DFT results

[r2SCAN meta-GGA] Y-Sc-Cu compound YScCu10 (Pmmm): Y-site Vzz = 6.57 ×10²¹ V/m², Y quadrupolar asymmetry parameter ηQ = 0.03, Sc-site Vzz = 3.87 ×10²¹ V/m², Sc quadrupolar asymmetry parameter ηQ = 0.08, size of the Sc NMR quadrupolar coupling CQ = 20.6 MHz, highest nuclear quadrupole resonance frequency of scandium = 4.41 MHz
[r2SCAN meta-GGA] BaFe2As2 (barium iron arsenide) (I4/mmm): As-site Vzz = -0.83 ×10²¹ V/m², As quadrupolar asymmetry parameter ηQ = 0.76, size of the As NMR quadrupolar coupling CQ = 6.22 MHz, highest nuclear quadrupole resonance frequency of arsenic = 3.39 MHz
[r2SCAN meta-GGA] YNiPd (Imma): Pd-site Vzz = -11.1 ×10²¹ V/m², Pd quadrupolar asymmetry parameter ηQ = 0.19, size of the Pd NMR quadrupolar coupling CQ = 177 MHz, highest nuclear quadrupole resonance frequency of palladium = 52.8 MHz
[r2SCAN meta-GGA] PdCuZn2 (P4/mmm): Pd-site Vzz = 2.75 ×10²¹ V/m², Pd quadrupolar asymmetry parameter ηQ = 0.00, size of the Pd NMR quadrupolar coupling CQ = 43.8 MHz, highest nuclear quadrupole resonance frequency of palladium = 13.1 MHz, Cu-site Vzz = 3.10 ×10²¹ V/m², Cu quadrupolar asymmetry parameter ηQ = 0.00
[r2SCAN meta-GGA] K2CsBO3 (Pmmn): Cs-site Vzz = -14.8 ×10²¹ V/m², Cs quadrupolar asymmetry parameter ηQ = 0.33, size of the Cs NMR quadrupolar coupling CQ = 1.23 MHz, highest nuclear quadrupole resonance frequency of cesium = 0.261 MHz, K-site Vzz = -2.06 ×10²¹ V/m², K quadrupolar asymmetry parameter ηQ = 0.66
[r2SCAN meta-GGA] Ce-Mg-Ni compound Ce2MgNi2 (P4/mbm): Mg-site Vzz = 0.72 ×10²¹ V/m², Mg quadrupolar asymmetry parameter ηQ = 0.00, size of the Mg NMR quadrupolar coupling CQ = 3.49 MHz, highest nuclear quadrupole resonance frequency of magnesium = 1.05 MHz, Ni-site Vzz = 4.69 ×10²¹ V/m², Ni quadrupolar asymmetry parameter ηQ = 0.41
[r2SCAN meta-GGA] SnMgSiO5 (C2/c): Si-site Vzz = -1.41 ×10²¹ V/m², Si quadrupolar asymmetry parameter ηQ = 0.60
[r2SCAN+rVV10] KNaTl2Br8 (I-4): K-site Vzz = 0.21 ×10²¹ V/m², K quadrupolar asymmetry parameter ηQ = 0.00, size of the K NMR quadrupolar coupling CQ = 0.311 MHz, highest nuclear quadrupole resonance frequency of potassium = 0.155 MHz, Na-site Vzz = 0.21 ×10²¹ V/m², Na quadrupolar asymmetry parameter ηQ = 0.00
[r2SCAN+U] Ta2CrO5N (Pmn2_1): Cr-site Vzz = -2.23 ×10²¹ V/m², Cr quadrupolar asymmetry parameter ηQ = 0.27, size of the Cr NMR quadrupolar coupling CQ = 8.09 MHz, highest nuclear quadrupole resonance frequency of chromium = 4.09 MHz, Ta-site Vzz = -17.9 ×10²¹ V/m², Ta quadrupolar asymmetry parameter ηQ = 0.28
[r2SCAN meta-GGA] CaPd3PtB (calcium palladium platinum boride) (P6/mmm): Pd-site Vzz = -9.07 ×10²¹ V/m², Pd quadrupolar asymmetry parameter ηQ = 0.64, size of the Pd NMR quadrupolar coupling CQ = 145 MHz, highest nuclear quadrupole resonance frequency of palladium = 40.7 MHz, B-site Vzz = -0.56 ×10²¹ V/m², B quadrupolar asymmetry parameter ηQ = 0.00
[r2SCAN meta-GGA] Ho2UO6 (Immm): U-site Vzz = -8.90 ×10²¹ V/m², U quadrupolar asymmetry parameter ηQ = 0.83
[r2SCAN+rVV10] Rb3KAg2P2 (rubidium potassium silver phosphide) (Pm): K-site Vzz = -1.14 ×10²¹ V/m², K quadrupolar asymmetry parameter ηQ = 0.05, size of the K NMR quadrupolar coupling CQ = 1.67 MHz, highest nuclear quadrupole resonance frequency of potassium = 0.834 MHz, Ag-site Vzz = -23.0 ×10²¹ V/m², Ag quadrupolar asymmetry parameter ηQ = 0.15